First-principles data

[r²SCAN] orthorhombic Tm2YCo (space group No. 62): density = 8.21 g/cm³, states at Fermi level = 1.02 per eV per atom
[r²SCAN] hexagonal Mg3Pt3Au2Be (space group No. 189): density = 12.79 g/cm³, energy above competing phases = 21 meV/atom, states at Fermi level = 0.26 per eV per atom